| Formula | Case | Functional | Remark | Free-surface segregation energy, ΔE<sub>seg</sub>^FS, relative to interstitial solute in bulk W, for the lowest-energy site on either fracture surface (negative = segregation favored) [eV] |
|---|---|---|---|---|
| N segregated at the Σ9 (114)[1-10] symmetric tilt grain boundary in bcc W | 0.85 nm² per solute atom | DFT (r2SCAN) | not checked against measurements | -4.00 |